Calculated properties

polar orthorhombic (Pca21) Hf0.5Zr0.5O2 with Ga on 12.5% of the cation sites and compensating vacancies on 3.12% of the O sites, clamped to the polar phase's (001) plane at -2% biaxial strain, in its own lowest orientation, one quasi-random Hf14Zr14Ga4O62 cell; HSE06 on r²SCAN+rVV10 geometries (remark: not checked against measurements); offset of the highest occupied level from that of the polar Pca2_1 film, aligned at the anions: -0.11 eV; ΔE_CBM vs polar Pca21 film (anion alignment): -0.08 eV
P21/c phase of Hf0.5Zr0.5O2, lattice-matched to the polar phase's (011) plane under -3% biaxial strain, own minimum-energy orientation, cation disorder from a single Hf16Zr16O64 SQS; HSE06 on r²SCAN+rVV10 geometries (remark: not checked against measurements); offset of the highest occupied level from that of the polar Pca2_1 film, aligned at the anions: -0.12 eV; ΔE_CBM vs polar Pca21 film (anion alignment): -0.14 eV